r2SCAN predicts that a selenium dopant on a sulfur site (Se_S) (site 2 of 3) in rhombohedral Zn4Cd3S3Te4 (#160) (substituted fraction x = 1/9) has a substitution energy E_sub of 0.09 eV.

MACE-MPA-0 (machine-learned potential) gives a silicon dopant on an aluminum site (Si_Al) (13-fold site) in hexagonal Al10Mn3 (#194) (substituted fraction x = 1/20) a substitution energy E_sub of 0.32 eV.

PBEsol predicts that a germanium dopant on a phosphorus site (Ge_P) in hexagonal trithallium phosphate (Tl3PO4) (#173) (substituted fraction x = 1/4) has a substitution energy E_sub of 4.40 eV.

PBEsol predicts that Sb substituting for Sn (8-fold site) in Ni6Cu4Sn3Bi (Cm) (1 in 9) has a substitution energy E_sub of 0.11 eV.

r²SCAN+D3(BJ) predicts that Cd substituting for Au in Be12Au (I4/mmm) (1 in 4) has a substitution energy E_sub of 1.38 eV.

r²SCAN+rVV10 gives Pt substituting for Ni in NbFeIrNi (Pmmm) (1 in 8) (remark: doubtful: it includes the strain energy of another functional's geometry) a substitution energy E_sub of -0.57 eV.

N12 predicts that Li substituting for Ag (next to 8 Ag and 4 Zn) in Ag4Zn (C2/m) (1 in 28) (remark: doubtful: it includes the strain energy of another functional's geometry) has a substitution energy E_sub of -0.30 eV.

vdW-DF-cx predicts that a bromine dopant on a sulfur site (Br_S) (site 1 of 4) in monoclinic HgCdSSe (#8) (substituted fraction x = 1/8) (remark: doubtful: it includes the strain energy of another functional's geometry) has a substitution energy E_sub of 0.11 eV.